1. tetragonal tin mercury zinc telluride (SnHg2ZnTe4) (#115): LDA computed band gap 0.0 eV
2. orthorhombic cesium gold mercury telluride (CsAuHgTe2) (#67): DD-RSH-CAM computed band gap 1.8 eV
3. monoclinic chromium tantalum niobium boride (CrTa4NbB6) (#10): HSE12s computed band gap 0.0 eV
4. tetragonal ruthenium germanide (Ru8Ge) (#139): OFR2 computed band gap 0.0 eV
5. monoclinic yttrium silver selenide (YAgSe2) (#12), -1.5% isotropic strain within the (100) plane: HSE06 computed band gap 2.5 eV
6. CS2 (Pnma): r2SCAN+rVV10 computed band gap 3.0 eV
7. monoclinic ordered Sc3Bi2Se0.5S0.5 (#5): r2SCAN computed band gap 0.0 eV
8. trigonal lithium silver yttrium selenide (Li3AgY4Se8) (#164): HSE12s computed band gap 2.0 eV